First-principles data

When Fe$_{Si}$ in monoclinic dibarium magnesium disilicate (Ba$_{2}$MgSi$_{2}$O$_{7}$) [C2/c, monoclinic] (1 out of 8) is calculated with PBEsol, the net spin moment of the cell is 4 μB and the largest spin moment on one atom is 2.744 μB.